Computed values

With hybrid DFT (HSE06), we obtain for NaBaP (P-62m, #189) a calculated E<sub>g</sub> (direct) of 1.55 eV, a density of 3.74 g/cc and a ΔE vs. competing phases of -76 meV atom⁻¹.

With hybrid DFT (HSE06), we obtain for TlNbO<sub>3</sub> (P4mm, #99) a calculated E<sub>g</sub> (direct) of 1.59 eV.

Calculations on Li<sub>7</sub>NbO<sub>4</sub>F<sub>4</sub> (Fmm2, #42) with hybrid DFT (HSE06) yield a calculated E<sub>g</sub> (direct) of 3.81 eV and a density of 3.42 g/cc.

With hybrid DFT (HSE06), we obtain for Zn<sub>4</sub>AsTe<sub>2</sub>Br (I-4, #82) a calculated E<sub>g</sub> (direct) of 2.23 eV.

With DFT (PBEsol), we obtain for Na<sub>2</sub>NbVO<sub>6</sub> (R3, #146) a calculated E<sub>g</sub> (direct) of 2.90 eV.

With HSE06+D3, we obtain for HgHSO<sub>4</sub> (P-1, #2) a calculated E<sub>g</sub> (direct) of 4.76 eV, a density of 4.98 g/cc and a ΔE vs. competing phases of 5 meV atom⁻¹.

Calculations on Tl<sub>2</sub>SBr<sub>6</sub> (Fm-3m, #225) with r2SCAN+rVV10 yield a calculated E<sub>g</sub> (direct) of 1.74 eV.

Calculations on NbO2(ClO2) (P21/m) with hybrid DFT (HSE06) yield a calculated E<sub>g</sub> (direct) of 2.47 eV.

Calculations on KBr<sub>3</sub> (Pnnm, #58) with hybrid DFT (HSE06) yield a calculated E<sub>g</sub> (direct) of 3.41 eV.

With hybrid DFT (HSE06), we obtain for HgZnS<sub>2</sub> (Pmc2<sub>1</sub>, #26) a calculated E<sub>g</sub> (direct) of 1.64 eV.

Calculations on BaH<sub>2</sub> (P4/nmm, #129) with hybrid DFT (HSE06) yield a calculated E<sub>g</sub> (direct) of 4.37 eV.

With hybrid DFT (HSE06), we obtain for Ba<sub>3</sub>CaTi<sub>4</sub>O<sub>12</sub> (Amm2, #38) a calculated E<sub>g</sub> (direct) of 3.46 eV.

Calculations on Na<sub>5</sub>H<sub>5</sub>B<sub>6</sub>O<sub>14</sub> (P-1, #2) with DFT (r2SCAN) yield a calculated E<sub>g</sub> (direct) of 5.15 eV.

With optB86b-vdW, we obtain for InAlP<sub>2</sub>Se<sub>8</sub> (P222, #16) a calculated E<sub>g</sub> (direct) of 1.52 eV.

With hybrid DFT (HSE06), we obtain for MgZn<sub>5</sub>O<sub>6</sub> (P3m1, #156) a calculated E<sub>g</sub> (direct) of 2.77 eV.

With hybrid DFT (HSE06), we obtain for TlPbF<sub>3</sub> (R3c, #161) a calculated E<sub>g</sub> (direct) of 4.89 eV.

Calculations on Ba(ClO<sub>2</sub>)<sub>2</sub> (C2/m, #12) with DFT (r2SCAN) yield a calculated E<sub>g</sub> (direct) of 3.28 eV.

Calculations on Rb<sub>2</sub>PtS<sub>2</sub> (Immm, #71) with hybrid DFT (HSE06) yield a calculated E<sub>g</sub> (direct) of 3.02 eV, a density of 5.37 g/cc and a ΔE vs. competing phases of -81 meV atom⁻¹.

With hybrid DFT (HSE06), we obtain for SiI3 (R-3) a calculated E<sub>g</sub> (direct) of 3.85 eV.

Calculations on PoS<sub>2</sub> (P-3m1, #164) with r2SCAN+D4 yield a calculated E<sub>g</sub> (direct) of 0.99 eV.

Calculations on kieserite-type MgSeO<sub>4</sub>·H<sub>2</sub>O (C2/c, #15) with hybrid DFT (HSE06) yield a calculated E<sub>g</sub> (direct) of 5.88 eV.

With r2SCAN+rVV10, we obtain for SnP2S6 (C2) a calculated E<sub>g</sub> (direct) of 1.91 eV.

Calculations on AgSc<sub>2</sub>O<sub>4</sub>H (R-3m, #166) with hybrid DFT (HSE06) yield a calculated E<sub>g</sub> (direct) of 4.48 eV.

With hybrid DFT (HSE06), we obtain for AgAl<sub>2</sub>SbTe<sub>2</sub> (I-4m2, #119) a calculated E<sub>g</sub> (direct) of 1.39 eV.

Calculations on perovskite KZnF<sub>3</sub> with hybrid DFT (HSE06) yield a calculated E<sub>g</sub> (direct) of 8.20 eV.

Calculations on Si<sub>2</sub>TeS<sub>3</sub> (C2, #5) with hybrid DFT (HSE06) yield a calculated E<sub>g</sub> (direct) of 3.11 eV.

With DFT (r2SCAN), we obtain for PbCd(CO3)2 (R-3) a calculated E<sub>g</sub> (direct) of 4.28 eV.

Calculations on LiMnBi (P4/nmm, #129) with hybrid DFT (HSE06) yield a calculated E<sub>g</sub> (direct) of 1.58 eV.

Calculations on Li<sub>2</sub>HfN<sub>2</sub> (P-3m1, #164) with hybrid DFT (HSE06) yield a calculated E<sub>g</sub> (direct) of 3.83 eV.

Calculations on RbIF<sub>2</sub> (Pa-3, #205) with hybrid DFT (HSE06) yield a calculated E<sub>g</sub> (direct) of 4.76 eV.

Calculations on F1 K2 O3 Rb1 Te1 (Cm, no. 8) with hybrid DFT (HSE06) yield a calculated E<sub>g</sub> (direct) of 5.18 eV.

With hybrid DFT (HSE06), we obtain for NaAuS<sub>2</sub> (C2/m, #12) a calculated E<sub>g</sub> (direct) of 2.03 eV.